Y3IrPt2In3 (No. 189) / r2SCAN meta-GGA / Drude plasma frequency: 3.86 eV / Fermi velocity v_F (rms): 4.14 ×10⁵ m/s / ρ_0 × λ: 15.5 ×10⁻¹⁶ Ω m² / minimum unscreened plasma frequency: 3.62 eV / Drude plasma energy (maximum over directions): 4.29 eV / ρλ product along the best axis: 11.3 ×10⁻¹⁶ Ω m²